Formula & Symmetry & Functional & Lowest optical phonon at the zone centre (negative if imaginary) [cm⁻¹] \\
\hline
CoNiTiZn & F4̄3m & GGA-PBEsol & 190.8 \\